{"compound": "otherwise bare Si(001)-2×1", "system": "band of the Si-H stretch of SiH bonded to three Si (one mode per cell) at the reacting site after the step SiH2* → SiH* + H* (bridging neighbouring atoms of two dimers in one row (Si and Ge)), computational cell 2.4 nm² in area", "method": "rev-vdW-DF2", "remark": "not checked against measurements; the product may have lower forms", "infrared intensity per cell for polarization perpendicular to the surface [km/mol]": 8.4}
{"compound": "amorphous SiO2 surface with 4.1 OH groups per nm²", "system": "band of the bend of CH bonded to two C and Hf (the 6th highest in wavenumber of 6 such; 3 modes per cell) at the reacting site after the step O-H* + O-Hf(C5H5)(NMe2)2* → (O)2Hf(C5H5)(NMe2)* + HNMe2 (earlier: HfCp(NMe2)3 binds at O-H and loses NMe2 as HNMe2), computational cell 1.5 nm² in area", "method": "rev-vdW-DF2", "remark": "not checked against measurements; one small patch, and a learned potential made the glass; the product may have lower forms", "infrared intensity per cell for polarization perpendicular to the surface [km/mol]": 85}
{"compound": "hydroxylated monoclinic HfO2(-111), with 2.3 terminal OH and 2.3 bridging OH per nm²", "system": "band of the antisymmetric C-H stretch of CH3 bonded to Si (6 modes per cell) at the reacting site after the step O-H* + SiMe3(NMe2) → O-SiMe3* + HNMe2, 1.3 nm² cell", "method": "rev-vdW-DF2", "remark": "not checked against measurements; the product may have lower forms", "infrared intensity per cell for polarization perpendicular to the surface [km/mol]": 17}